[hybrid DFT (HSE06)] LaNbS4 (C2/c): formation energy = -1.53 eV/atom
[DFT (r2SCAN)] tetragonal strontium sulfate (I4_1/amd): formation energy = -2.43 eV/atom [measured: SrSO4 (celestine, Pnma): formation enthalpy -1444 kJ/mol, or -2.494 eV/atom (298 K)]